DFT results

HgZnCd2SSe3 [Cm, monoclinic] was studied in DD-RSH-CAM, where its theoretical band-gap energy equals 1.55 eV. Na2KPO4 [I-42m, tetragonal] was studied in MACE-MPA-0 (machine-learned potential), where its GH equals 22.68 GPa, its Young's modulus E in the Hill approximation equals 58.15 GPa, its elastic constant C11 equals 103.5 GPa, its elastic constant C12 equals 17.60 GPa, its elastic constant C13 equals 35.65 GPa and its elastic constant C33 equals 42.97 GPa. Within DFT-HSE06, Mg3Cu2In [P4/mmm, tetragonal] (under biaxial strain of +1.5% in the (001) plane, other dimensions fixed) is found to have a theoretical band-gap energy of 0.00 eV. Ta4CN3 [Pm, monoclinic] was studied in TM, where its E_form equals -0.81 eV per atom.